Simulation summary

At the r2SCAN+rVV10 level, the lead phosphide PbP$_{3}$ (R$\bar{3}$m) shows a magnetic moment of 0.00 Bohr magnetons per atom.

According to r2SCAN+rVV10, the scandium zirconium zinc antimonide ScZr$_{5}$ZnSb (C2) (remark: the magnetic order is undecided) has a magnetic moment of 0.15 Bohr magnetons per atom.

According to r2SCAN, CsCuCl2 (I4/mcm) has a formation energy per atom of -1.45 eV per atom.

According to HSE06 with spin-orbit coupling, InAlSi$_{2}$Se$_{4}$S$_{2}$ (C2) has a calculated VBM–CBM gap of 2.02 eV.

At the revTPSS level, CaMg4Zn (P-6m2) shows a formation energy per atom of -0.02 eV per atom.

At the r2SCAN level, the lithium cobalt nitride Li$_{2}$CoN (C2/m) shows a V/N of 11.5 Å^3/atom.

At the DD-r2SCANH with spin-orbit coupling level, Mg15ZnS16 (Cmm2) shows a calculated VBM–CBM gap of 5.50 eV.

At the r2SCAN level, the Cu$_{6}$GeMoS$_{8}$(100) surface (F$\bar{4}$3m) shows an IP of 5.58 eV.

According to r2SCAN, Ag$_{2}$In$_{8}$As$_{7}$Te$_{3}$ (P1) has a V/N of 29.7 Å^3/atom.

At the r2SCAN level, the Ca-Co compound CaCo$_{3}$ (Cmcm) shows a ρ of 5.50 g/cm^3, a signed distance to the hull of all other phases (positive above) of 253 meV atom⁻¹, a cohesive energy of the solid of 3.81 eV per atom and a density of states at the Fermi level of 0.83 per eV per atom.

According to r2SCAN, Os15Cu (P-6m2) (no spin) has a formation energy per atom of 0.11 eV per atom.

According to r2SCAN+D4, the gallium aluminum selenide GaAl$_{2}$Se$_{3}$ (P$\bar{3}$c1) has a formation energy per atom of -0.79 eV per atom.

At the r2SCAN level, the titanium gallium germanide Ti$_{2}$Ga$_{5}$Ge (P4/mmm) shows a modulus of rigidity (G) of 82 GPa and a modulus of elasticity in tension of 198 GPa.

According to the study of adsorption in BEEF-vdW (on RPBE's structures), the (100) surface of Sn2Ir3O10 (Cmmm) (slab: large) has a σ$_{BEEF}$-vdW(ΔE$_{ads}$(O)) of 0.28 eV, a BEEF-vdW ensemble standard deviation of the OOH adsorption energy of 0.40 eV and a Bayesian error estimate (BEEF-vdW) for the difference in oxygen and OOH adsorption energies of 0.17 eV.

At the r2SCAN level, a (105) slab of Ru-Al compound RuAl$_{2}$ (I4/mmm) shows a surface energy of 2.04 J/m2.

According to r2SCAN, Ba2PbCeO6 (P2_1/c) has a formation energy per atom of -2.70 eV per atom.

At the r2SCAN+rVV10 level, LiAgSiS$_{3}$ (P2$_{1}$/c) shows a modulus of rigidity (G) of 13 GPa and a modulus of elasticity in tension of 36 GPa.

At the r2SCAN level, HoTi$_{31}$C$_{31}$H (C2/m) shows a formation energy per atom of -0.94 eV per atom.

At the r2SCAN level, the zirconium beryllium chloride Zr$_{2}$Be$_{2}$Cl (P6$_{3}$/mmc) shows a magnetic moment of 0.00 Bohr magnetons per atom.

According to r2SCAN, the Y-Th-Ni compound Y$_{2}$ThNi$_{2}$ (Immm) has a bulk modulus K of 69 GPa.

At the r2SCAN level, the zirconium tantalum tin carbide ZrTa$_{2}$SnC$_{2}$ (R$\bar{3}$m) shows a V/N of 15.3 Å^3/atom.

According to r2SCAN+U, a neutral O vacancy in delafossite AgFeO2 (R-3m) (O-rich) has a defect formation enthalpy ΔH$_{f}$ of 3.93 eV.

At the r2SCAN level, BaGdO2F (Imma) shows a bulk modulus K of 98 GPa.

At the r2SCAN level, Mn9Al (P4/mmm) (element: Al) shows a specific surface energy of the easiest face in its most favourable termination of 1.56 J/m2 and a plan-view Al share of the lowest-surface-energy plane of 41 %.